crystal  system  functional  remark  isotropic part of the ¹⁷O hyperfine tensor [MHz]  electron–nuclear dipolar coupling constant T for ¹⁷O (A∥ = A$_{iso}$ + 2T) [MHz]  ¹⁷O quadrupole coupling constant [MHz]  EFG asymmetry parameter η  spin-up minus spin-down electron count in the atom's Voronoi cell [electrons]  l = 1 component of the spin population in the atom's PAW sphere [electrons]
monoclinic ZrO$_2$  substitutional Ni impurity at the Zr site, charge 0, spin 1, about C1 symmetry, nucleus: O with 1 Ni at 1.86 Å and 2 Zr at 2.07 to 2.08 Å, 1.86 Å from the atom with the most spin  HSE06  a lower, rearranged state exists  -2.16  4.71  -6.26  0.27  -0.057  -0.050